crystal, symmetry, case, observed, theory, remark, result
(100)-oriented orthorhombic ordered In0.5Al0.5P0.5As0.5 surface, Pmn21, 10.2 Å thick, -, HSE06@PBE, -, calculated minimum direct band gap 1.743 eV
ordered Hf0.75Ti0.25S1.25Se0.75, -, "neutral V_Se (site 1 of 3) in a sheet, periodic cell with 36 atoms", -, PBEsol, "doubtful: the moment doesn't fit the electron count, so bands are partly filled on this k-mesh", calculated widest band gap in the vicinity of the Fermi level 0.592 eV; calculated energy gap between occupied and unoccupied states 0.000 eV
SrAuCuGe2, I-4m2, "(100) surface, 8.7 Å film", -, LDA, doubtful, DOS within ~0.2 eV of EF 0.429 states/eV per atom
rhombohedral Al2 As3 Ga3 N2, R3m, -, -, PET-OMAD-S (machine-learned potential), -, wavenumber of the lowest-lying optical phonon at the Brillouin zone centre (negative if imaginary) 43.01 cm-1
rhombohedral Co3Cu intermetallic, R-3m, -, -, r2SCAN, -, ΔEf 0.05 eV/atom
hexagonal molybdenum nickel arsenide (MoNiAs), P-62m, "(10-10) surface, 20.6 Å thick", -, r²SCAN+rVV10, -, electron work function 4.32 eV
rutile GeO2, P42/mnm, "Co substituting for Ge, 1 in 8", -, DD-RSH-CAM, -, calculated energy gap between occupied and unoccupied states 3.042 eV; net magnetic moment of the simulation cell (spin only) 1 μ_B; highest spin magnetic moment among all atomic sites 1.506 μ_B
cubic LaScGa2 intermetallic, Fm-3m, "neutral H_i, periodic cell with 32 atoms", -, rev-vdW-DF2, -, DOS within ~0.4 eV of EF 0.560 states/eV per atom
CaPdAgZn, R3m, -, -, SCAN+rVV10, -, DOS within ~0.2 eV of EF 0.356 states/eV per atom; Fermi-surface average of vF 8.718 10⁵ m/s
monoclinic Ag1 Cr1 F1 O3, C2/m, -, -, rVV10, doubtful, directional harmonic mean hole mass ⟨1/mh*⟩⁻¹ 2.605 m₀
antiperovskite Sr3NBi, -, "Si_N, substituted fraction x = 1/7", -, PBEsol, -, substitutional energy 3.46 eV
CsBH4, F-43m, -, "CsBH4 (Fm-3m): formation enthalpy = -264 kJ/mol, or -0.456 eV/atom (298 K)", PET-MAD-S 1.6 (machine-learned potential), -, ΔEf -0.43 eV/atom
rhombohedral vanadium palladium nitride (V3PdN), R-3m, -, -, WC, -, DOS within ~0.4 eV of EF 1.008 states/eV per atom
trigonal magnesium lead tin sulfide (MgPbSnS3), P3m1, -, -, PET-OMat-S (machine-learned potential), -, c44 40.07 GPa; Poisson's ratio (Voigt–Reuss–Hill average) 0.287; longitudinal wave speed cL in a polycrystal 4.251 km/s; isotropic aggregate VS 2.321 km/s; θD from the mean sound velocity 270.1 K
Cr4N, Fdd2, "(010) surface, 4.6 Å film", -, PBEsol, doubtful, mean nearest-neighbour distance 1.914 Å; z_max − z_min of the slab's atomic positions 3.881 Å; minimum interatomic distance 1.859 Å
orthorhombic Ca2IrRhZn4 intermetallic, Amm2, -, -, LDA, -, ΔEf -0.35 eV/atom
tetragonal strontium copper chromium arsenide (SrCuCrAs2), I-4m2, "Ba_Sr, substituted fraction x = 1/5", -, r²SCAN+rVV10, -, DOS within ~0.4 eV of EF 0.378 states/eV per atom; near-EF spin polarization 92.25 %; net magnetic moment of the simulation cell (spin only) 15 μ_B; highest spin magnetic moment among all atomic sites 3.202 μ_B
NaTaO3, Cmcm, "neutral Ta-on-Na antisite (4-fold site), 40-atom cell", "undoped NaTaO3 (perovskite, Pnma): band gap = 4.0 eV (powder, solid-state synthesis at 850 °C)", mBJ, "doubtful: the moment doesn't fit the electron count, so bands are partly filled on this k-mesh", calculated widest band gap in the vicinity of the Fermi level 3.023 eV; calculated energy gap between occupied and unoccupied states 0.000 eV
SrLaTeSe, R3m, "(11-20) surface, 4.4 Å film", -, HSE06, doubtful: it includes the strain energy of another functional's geometry, surface formation energy 0.66 J/m²
HgAl2Te2Se2, P1, -, -, HSE06, -, volume per atom 29.6 Å^3/atom
tetragonal CaZn11 intermetallic, I41/amd, "Cd_Zn (site 1 of 3), substituted fraction x = 1/22", -, r²SCAN-L, doubtful: it includes the strain energy of another functional's geometry, substitutional energy -0.01 eV
tetragonal Ge2 N4 Si1, I41/amd, "In_Ge, substituted fraction x = 1/8", -, PBEsol, -, substitutional energy 2.94 eV
monoclinic ordered Mg0.5Zn0.5SnO2, Pm, -, -, PBEsol+D3, -, calculated widest band gap in the vicinity of the Fermi level 1.525 eV; calculated energy gap between occupied and unoccupied states 1.525 eV
rhombohedral Fe1 O6 Rb2 Se2, R-3m, "neutral O_i, periodic cell with 44 atoms", -, r²SCAN+rVV10, -, net magnetic moment of the simulation cell (spin only) 18 μ_B; highest spin magnetic moment among all atomic sites 3.773 μ_B